Simulation summary

- substitutional F at the O site in a-InGaZnO with In:Ga:Zn = 5:1:3, O site, original bond lengths Ga–O 1.92 Å, Zn–O 2.14 Å, In–O 2.26 and 2.28 Å: HSE06 (remark: a learned potential made the glass; not checked against measurements; one site in one model) transition level (+/−) below Ec -0.75 eV
- W-site Ge in amorphous WN, site-averaged: r2SCAN (remark: not checked against measurements; a learned potential made the glass) E_f of the substitutional defect relative to bulk Ge and bulk W 1.77 eV
- surface step TaI* + H* → Ta* + HI* over Si-terminated TaSi2(10-12): optB88-vdW//rev-vdW-DF2 (remark: this method puts whole depositions too far uphill) energy of reaction with all species adsorbed separately 2.64 eV
- single gas-phase pair of neutral Ru and Te atoms, lowest state found, impact parameter b = 0, vs. Ecm: scalar-relativistic MP2 (remark: not checked against measurements; far from CCSD(T), as second order isn't enough) turning-point distance for a collision energy of 10 eV 1.663 angstrom
- hydroxylated (-111) surface of monoclinic HfO2 with 2.3 terminal and 2.3 bridging OH groups per nm², surface Hf atom (bonded to 6 O, and to N of the adsorbate; 1.9 Å below the adsorbate-free surface's top heavy atom) beside intact adsorbed aniline, adsorption density 0.76 nm⁻²: r2SCAN ΔSCF on r2SCAN+rVV10 geometries (remark: its lab check passed, but had no case like this; its calibration, in a metal, may not carry over; less sure for a transition metal in a compound) Hf 4f7/2 binding energy (referenced to the vacuum level of the adsorbate-free surface, calibrated to one measured line) 21.03 eV
- gas-phase dissociative ionization e⁻ + Hf(MeCp)Me → Hf(MeCp) + CH3⁺ + 2 e⁻: B2GP-PLYP-D3(BJ)//ωB97X-D3(BJ) (remark: not checked against measurements; spin-contaminated) thermochemical onset at 0 K 12.86 eV
- Si(100)-(2×1)-H with singly H-terminated dimer atoms, reaction Si-H* + Si(nPr)Cl3 → Si-Si(nPr)Cl2* + HCl (ligand exchange on a hydrogen-ended surface), 1.18 nm² supercell: r2SCAN+rVV10 (remark: not checked against measurements) E_ads before reaction (negative = bound) -0.36 eV, reaction energy with both reactants and products at infinite separation 0.51 eV, energy of reaction from isolated reactants to adsorbed products, before any product desorbs 0.30 eV, desorption energy of the gaseous product 0.21 eV
- initially bare (10-10) surface of wurtzite ZnO, with 0.7 nm⁻² O each replaced by 2 F, 1.34 nm² supercell: r2SCAN+rVV10 Q_Bader (mean, before modification) of surface Zn that ends up bonded to 1 added F 1.27 e, Q_Bader (mean, after modification) of surface Zn bonded to 1 added F 1.32 e, mean Zn–O back-bond length before modification, for back bonds that stay intact, surface Zn bonded to 1 of the added F 1.946 angstrom, mean bond distance from surface Zn carrying 1 added F to its back-bonded O neighbors, intact bonds, after modification 1.938 angstrom
- zirconium-doped, cation-deficient GaN, hexagonal BN-like polymorph with planarity enforced, 12.5% dopant and 4.17% compensating vacancies on cation sites, σ = 0, single SQS configuration, Ga40Zr6N48: r2SCAN+rVV10 average Bader charge per Ga atom 1.69 e, average Bader charge per Zr atom 2.34 e, average Bader charge per N atom -1.70 e
- ordinary oxygen site in the vicinity of the interface of amorphous HfO2 on amorphous In2O3, 3.0 Å into the amorphous HfO2 from interface 2, total charge +1, reaction: O-H → H on another O, sought towards the channel's middle: HISS + transition-state theory with a kT/h prefactor (remark: one path at one site in one model; not checked against measurements) log10 kf (kf in s⁻¹, ZPE-corrected) at 125 °C 7.3, log10 kf (kf in s⁻¹, ZPE-corrected) at 400 °C 9.8, zero-point-corrected log10 of the reverse reaction rate in s⁻¹ at 125 °C 9.5, zero-point-corrected log10 of the reverse reaction rate in s⁻¹ at 400 °C 11.1
- Al7N8Sc (space group Cm, monoclinic), P in an interstitial position, ordered alloy, under the most favorable growth conditions for the defect, Δμ_P = -0.12 eV relative to the elemental phase: r2SCAN with HSE06 band edges (remark: a lower state may be missing; not converged with the cell's size; the host itself is unstable; the chemical potentials are unsure; not checked against measurements) formation energy (charge -2, Fermi level at VBM) 15.13 eV
- sp²-bonded amorphous BN, one Ar atom, at one supercell's bottleneck, ringed by 9 B and 9 N atoms and centred 2.13 Å from the nearest atom of the empty host, with a closest Ar–N contact of 2.53 Å: PBE0-D3(BJ) on r2SCAN+rVV10 geometries (remark: not checked against measurements; the glass is a bond-switching model; bonds of the glass change; counted from a lower form of the glass) migration barrier from the lowest-energy site to the highest saddle point on the most favorable path through the glass 1.63 eV